DFT results

The reaction O-Zr(C5H5)(NMe2)2* + O3 → O-Zr(C5H5)(NMe2)(NMeCH2-OOOH)* (oxidant's insertion; following O-H* + ZrCp(NMe2)3 → O-Zr(C5H5)(NMe2)2* + HNMe2; the grafted Zr is bonded to one O of the surface) on α-cristobalite SiO2(101) with single silanols (one OH per surface Si) at 4.9 per nm² (1.63 nm² slab cell) was studied in RPBE//r²SCAN+rVV10 (remark: not checked against measurements; a lower path may exist; one determinant describes ozone poorly), where its transition-state energy relative to the separated reactants equals 0.40 eV and its activation energy of the reverse reaction equals 1.67 eV.